First-principles data

Mo3Si5C8 (R3m) by r2SCAN meta-GGA → lattice parameter a 3.101 Å, unit-cell parameter c 65.10 Å
RhFeSrAs2 (I-4m2) by PET-OMat-S (machine-learned potential) → lowest ω_opt(Γ) (< 0 if imaginary) 94.94 cm⁻¹
ThOHCl (R-3m), Va_Cl[0] center, 32-atom supercell, referenced to the pure elements by DFT-LDA (remark: doubtful: it includes the strain energy of another functional's geometry) → ΔEf 4.47 eV
Pb3O4 (Pbam) by vdW-DF3-opt1 → calculated smallest direct gap 1.623 eV
Hf4SiN2 (Cmcm), In_Si center, 1/4 substitution by HSE06 hybrid DFT → DOS within ~0.4 eV of EF 0.313 states/eV per atom
VTi2CN2(110) slab (I4/mmm), 8.3 Å slab by HSE06 hybrid DFT → E_vac − EF 3.18 eV
BaPt2Al2 (I4/mmm), (101) surface, 8.0 Å film by HSE06 hybrid DFT (remark: doubtful: it includes the strain energy of another functional's geometry) → E_surf 0.98 J/m^2
VInCsCl6(11-20) slab (P312), 6.5 Å slab by HSE06 hybrid DFT (remark: not the ground state) → ionization energy 6.00 eV